{"formula": "(100) B2AlN3 surface", "sg": "I-4m2", "case": "film thickness 4.1 Å", "xc": "DFT-PBE", "mean distance to the nearest neighbour [Å]": 1.588, "distance between the film's outermost nuclei [Å]": 2.848, "shortest distance between two atoms [Å]": 1.519}
{"formula": "(110) Li2IrGa surface", "sg": "F-43m", "case": "film thickness 4.2 Å", "xc": "DFT-PBEsol", "mean distance to the nearest neighbour [Å]": 2.501, "distance between the film's outermost nuclei [Å]": 3.010, "shortest distance between two atoms [Å]": 2.412}
{"formula": "Heusler Ni2MnSn", "sg": "Fm-3m", "case": "(110) surface, 6.3 Å film", "xc": "DFT-PBEsol", "mean distance to the nearest neighbour [Å]": 2.514, "distance between the film's outermost nuclei [Å]": 4.631, "shortest distance between two atoms [Å]": 2.453}
{"formula": "HfNi4As2", "case": "slab model of the (001) surface, thickness t ≈ 8 Å (ordered-cell indices), Co substitution at the outermost Ni sites", "xc": "DFT-PBE", "mean distance to the nearest neighbour [Å]": 2.407, "height between the outermost atoms [Å]": 6.188, "distance from a replaced site to the nearest atom of the rest of the film [Å]": 2.331}
{"formula": "(11-20) InGaN2 surface", "sg": "R3m", "case": "film thickness 8.5 Å", "xc": "DFT-PBE", "mean distance to the nearest neighbour [Å]": 1.978, "distance between the film's outermost nuclei [Å]": 7.182, "shortest distance between two atoms [Å]": 1.875}
{"formula": "Mg2SnS3", "sg": "Immm", "case": "(010) surface, 13.7 Å film", "xc": "DFT-PBEsol", "mean distance to the nearest neighbour [Å]": 2.617, "distance between the film's outermost nuclei [Å]": 11.16, "shortest distance between two atoms [Å]": 2.550}
{"formula": "(110) zinc telluride surface", "case": "film thickness 4.2 Å", "xc": "DFT (LDA)", "mean distance to the nearest neighbour [Å]": 2.517, "distance between the film's outermost nuclei [Å]": 2.570, "shortest distance between two atoms [Å]": 2.517}
{"formula": "Sn3S5Se", "sg": "Cm", "case": "sheet, 2 layers", "xc": "PBE+D3(BJ)", "mean distance to the nearest neighbour [Å]": 2.595, "height between the outermost atoms [Å]": 9.015, "mean spacing of the layers [Å]": 5.870}